Computed values

When copper(II) molybdate-III is calculated with r²SCAN, the calculated min. direct gap is 1.32 eV.
When orthorhombic barium silver scandium telluride BaAgScTe3 [Cmcm] is calculated with HSE06, the calculated min. direct gap is 1.37 eV and the bandgap calculated with spin–orbit coupling (SOC) is 0.79 eV.